First-principles data

DD-RSH-CAM run on orthorhombic tantalum(V) nitride, S atom occupying a N lattice site, 8f Wyckoff site, 3 Ta neighbours, mean distance 2.01 Å finished: r_min(S–Ta), charge state q = +1 = 2.37 Å, Δr(S) from the lattice site, q = +1 = 0.81 Å